Computed values

When the (101̄1) face of Ti₂V₂W₃ (R3̄m) (slab thickness = 3.7 Å) is calculated with HSE06 hybrid DFT (remark: doubtful: it includes the strain energy of another functional's geometry), the surface formation energy is 2.90 J/m^2.
We ran r2SCAN meta-GGA on the (110) face of NiAs-type IrSn (P6₃/mmc) (slab thickness = 10.4 Å) and found that its surface formation energy is 1.32 J/m^2.
When the (110) face of FrRbMnF₆ (F4̄3m) (slab thickness = 12.5 Å) is calculated with DFT (PBEsol), the surface formation energy is 0.13 J/m^2.
We ran DFT-LDA on the (100) surface of Rh2Si (Pnma) (10.7 Å film) (remark: doubtful: it includes the strain energy of another functional's geometry) and found that its surface formation energy is 2.73 J/m^2.
When the (110) face of MgSc₃Ni₂ (P4/mmm) (slab thickness = 4.4 Å) is calculated with PET-OMat-S (machine-learned potential), the surface formation energy is 1.04 J/m^2.
We ran PBEsol+U on the (001) face of Ruddlesden-Popper Sr₂TiO₄ (I4/mmm) (slab thickness = 18.8 Å) (remark: doubtful: it includes the strain energy of another functional's geometry) and found that its surface formation energy is 0.73 J/m^2.
When the (100) surface of CdZn2O3 (I-4m2) (9.9 Å film) is calculated with PET-OMat-S+D3(BJ) (machine-learned potential), the surface formation energy is 1.09 J/m^2.
When the (001) surface of Sr4Ag (I4/m) (6.0 Å film) is calculated with DFT (PBEsol), the surface formation energy is 0.53 J/m^2.
We ran HSE06 hybrid DFT on the (110) surface of Y4RhNi (C2/c) (12.4 Å film) (remark: doubtful: it includes the strain energy of another functional's geometry) and found that its surface formation energy is 0.97 J/m^2.
We ran SevenNet-l3i5 (machine-learned potential) on the (10-10) surface of Ti3Co2Cu (P-3m1) (3.6 Å film) and found that its surface formation energy is 1.95 J/m^2.
We ran PET-OMat-S (machine-learned potential) on the (110) face of Li₄UO₅ (I4/m) (slab thickness = 4.7 Å) and found that its surface formation energy is 0.50 J/m^2.
We ran PET-OMat-S (machine-learned potential) on the (001) face of Ca₈PN₄ (F4̄3m) (slab thickness = 5.2 Å) and found that its surface formation energy is 0.36 J/m^2.
When the (100) face of YNiSiN (P4/nmm) (slab thickness = 7.2 Å) is calculated with mBEEF (remark: doubtful: it includes the strain energy of another functional's geometry), the surface formation energy is 1.69 J/m^2.
We ran r2SCAN meta-GGA on the (010) face of V₉W (P2₁/m) (slab thickness = 8.4 Å) and found that its surface formation energy is 2.72 J/m^2.
We ran DFT (PBEsol) on the (11-20) surface of CaLaPd4Ga2 (P-6m2) (8.7 Å film) and found that its surface formation energy is 1.18 J/m^2.
We ran vdW-DF3-opt1 on the (110) face of NiCuZnAl (F4̄3m) (slab thickness = 6.1 Å) (remark: doubtful: it includes the strain energy of another functional's geometry) and found that its surface formation energy is 1.60 J/m^2.
When the (010) face of MoPt₅ (Cmmm) (slab thickness = 17.7 Å) is calculated with EAM (force field), the surface formation energy is 2.12 J/m^2.
We ran optB88-vdW on the (110) face of MgCuP (F4̄3m) (slab thickness = 10.2 Å) (remark: doubtful: it includes the strain energy of another functional's geometry) and found that its surface formation energy is 0.98 J/m^2.
We ran r2SCAN meta-GGA on the (100) face of Ba₂SrAg (Pnma) (slab thickness = 8.5 Å) and found that its surface formation energy is 0.43 J/m^2.
We ran DFT (PBEsol) on the (112̄0) face of RbK₄CuSb₂ (R3̄m) (slab thickness = 11.8 Å) and found that its surface formation energy is 0.31 J/m^2.
When the (001) face of Nb₃MoRu (Cmcm) (slab thickness = 9.0 Å) is calculated with r2SCAN+SOC (remark: doubtful: it includes the strain energy of another functional's geometry), the surface formation energy is 2.68 J/m^2.
When the (101̄0) face of SrMgAg₂Zn₂ (P3̄m1) (slab thickness = 11.7 Å) is calculated with r2SCAN meta-GGA, the surface formation energy is 1.04 J/m^2.
We ran r2SCAN meta-GGA on the (100) surface of BaBiS2F (P4/nmm) (8.4 Å film) and found that its surface formation energy is 0.36 J/m^2.
We ran optPBE-vdW on the (110) face of TiIrZn₂ (F4̄3m) (slab thickness = 10.8 Å) (remark: doubtful: it includes the strain energy of another functional's geometry) and found that its surface formation energy is 1.58 J/m^2.
We ran MACE-MPA-0 (machine-learned potential) on the (101̄0) face of ScCuIn (P6̄2m) (slab thickness = 6.3 Å) and found that its surface formation energy is 1.24 J/m^2.
We ran r2SCAN meta-GGA on the (100) face of SrTiO₃ (P2₁/m) (slab thickness = 5.4 Å) and found that its surface formation energy is 0.81 J/m^2.
We ran DFT (PBEsol) on the (100) face of TiTaMo₄ (Cmmm) (slab thickness = 6.7 Å) and found that its surface formation energy is 3.06 J/m^2.
We ran r2SCAN meta-GGA on the (001) face of pyrite-type SnN₂ (slab thickness = 5.1 Å) and found that its surface formation energy is 1.61 J/m^2.
We ran MS-PBEl on the (110) surface of SrCaSi (F-43m) (7.8 Å film) (remark: doubtful: it includes the strain energy of another functional's geometry) and found that its surface formation energy is 0.65 J/m^2.
When the (010) surface of Ag2HgGeS3Se (Cm) (11.9 Å film) is calculated with r2SCAN+SOC (remark: doubtful: it includes the strain energy of another functional's geometry), the surface formation energy is 0.34 J/m^2.
When the (001) surface of Au2Ag3 (Immm) (14.3 Å film) is calculated with EAM (force field), the surface formation energy is 0.99 J/m^2.
We ran BEEF-vdW on the (001) face of LaAlGe₂ (Cmcm) (slab thickness = 11.8 Å) (remark: doubtful: it includes the strain energy of another functional's geometry) and found that its surface formation energy is 0.57 J/m^2.